DFT results

- polar Pca2₁ phase of ZrO$_2$ with 6.25 cat.% La and F on 3.12% of anion sites, zero external stress, one special quasi-random Zr$_{30}$La$_2$O$_{62}$F$_2$ cell, domain-wall-free switching with interchange of the spacer and polar layers: LDA (remark: not checked against measurements) switching barrier 44.8 meV per formula unit, energy of the reversed state relative to the start, with the dopants left in place 32.3 meV per formula unit, spontaneous polarization (half the charge switched along c) 50.5 μC/cm²
- wurtzite GaN with Mg on 25% of the cation sites and Ge on 25% of the cation sites, stress-free, one quasi-random Ga24Mg12Ge12N48 cell, uniform polarization reversal through the layered hexagonal structure: LDA (remark: not checked against measurements) switching barrier 359.1 meV per formula unit, energy of the reversed state relative to the start, with the dopants left in place 15.0 meV per formula unit, spontaneous polarization (half the charge switched along c) 132.1 μC/cm²
- wurtzite AlN with Ca on 16.7% of the cation sites and Si on 16.7% of the cation sites, (0001) film at 0% biaxial strain, one quasi-random Al32Ca8Si8N48 cell, lowest unconstrained path found for polarization reversal in 48 formula units: LDA (remark: not checked against measurements) switching barrier 65.0 meV per formula unit
- Pca21 ZrO$_2$ with Se replacing 1.56% of the anions, Zr$_{32}$O$_{63}$Se cell at zero stress, coherent polarization reversal in which polar layers become spacers and vice versa: r²SCAN (remark: not checked against measurements) switching barrier 47.0 meV per formula unit, energy of the reversed state relative to the start, with the dopants left in place 21.5 meV per formula unit, spontaneous polarization (half the charge switched along c) 49.7 μC/cm²
- Pca2₁ ZrO$_2$ with Ge on 3.12% and Ce on 3.12% of the cation sites, stress-free, single Zr$_{30}$GeCeO$_{64}$ special quasirandom structure, lowest-barrier path found without constraints for polarization reversal in 32 formula units: LDA (remark: not checked against measurements) switching barrier 14.2 meV per formula unit
- wurtzite GaN with Mg on 16.7% of the cation sites and Sn on 16.7% of the cation sites, stress-free, one quasi-random Ga32Mg8Sn8N48 cell, lowest unconstrained path found for polarization reversal in 48 formula units: HSE06 on r2SCAN+rVV10 geometries (remark: not checked against measurements) switching barrier 95.0 meV per formula unit
- Hf$_{0.5}$Zr$_{0.5}$O$_2$ in the polar orthorhombic (Pca2₁) phase with anion-site N (3.12%) and compensating vacancies on 1.56% of the O sites, (001) film with ε$_{xx}$ = ε$_{yy}$ = 0% in the film plane, one Hf$_{16}$Zr$_{16}$O$_{61}$N$_2$ SQS supercell, homogeneous reversal, former spacer layers carrying the polarization afterwards and former polar layers acting as spacers: r2SCAN+rVV10 (remark: not checked against measurements) switching barrier 65.7 meV per formula unit, energy of the reversed state relative to the start, with the dopants left in place 33.6 meV per formula unit, spontaneous polarization (half the charge switched along c) 51.6 μC/cm²
- wurtzite ZnO with Mn on 4.17% of the cation sites, stress-free, one quasi-random Zn46Mn2O48 cell, lowest unconstrained path found for polarization reversal in 48 formula units: HSE06 on r2SCAN+rVV10 geometries (remark: not checked against measurements) switching barrier 53.0 meV per formula unit